Calculated properties

pristine Cu(111), tricarbonyl(trimethylenemethane)ruthenium adsorbed on a full inhibitor layer of diethyl sulfide (bound by Et2S → C4H9S* + ½ H2; 2.7 per nm²), less one molecule per cell,, A = 1.48 nm² per cell | r2SCAN+rVV10 (remark: the inhibitors move aside, over an unknown barrier) | shortest carbon–copper distance, from the molecule to the surface: 2.06 Å | vertical position of the precursor's Ru atom relative to the topmost non-hydrogen atom of the unperturbed layer, positive above: -1.2 Å | net Bader charge of the adsorbed molecule: -0.81 e